Simulation summary

Formula	Space group	Functional	Result
NaLi2TlI4	I-42m	r2SCAN+rVV10	electron density-of-states effective mass 1.5 m_0; effective density of states in the conduction band at 300 K 4.5e+19 cm⁻³; ΔE to next CB 0.00 eV; valence-band hole effective mass 1.9 m_0; density-of-states mass md* for holes 5.5 m_0; valence band effective density of states Nv at 300 K 3.2e+20 cm⁻³
BaMn(AsO4)2	C2/m	r2SCAN+U	electron density-of-states effective mass 16 m_0; effective density of states in the conduction band at 300 K 1.6e+21 cm⁻³; CB1–CB2 separation within the CBM spin channel 0.05 eV; valence-band hole effective mass 6.1 m_0; density-of-states mass md* for holes 9.9 m_0; valence band effective density of states Nv at 300 K 7.8e+20 cm⁻³